Q: What does RPBE give for grain boundary diffusion of Re along the Σ5 (310)[001] symmetric tilt grain boundary in fcc Rh (remark: the same calculation in r2SCAN missed its lab check; not relaxed in its magnetic state)?
A: The change in diffusion activation energy from bulk to boundary (direction of lowest activation energy) is -2.77 eV and the E_a,gb(min) − E_a,bulk + ΔE_seg is -2.94 eV.